Simulation summary

Crystal & Symmetry & System & Method & Remark & net magnetization [μ_B/atom] \\
\hline
MoCo4Pt & F-43m & ε_biax = +2% in the (001) plane & PBEsol & - & 0.56 \\
Co4VGe & Pmc21 & - & PBEsol & doubtful: the cells may differ in a second way, such as a distortion that only some of them made, so their differences needn't come from the stated change & 0.20 \\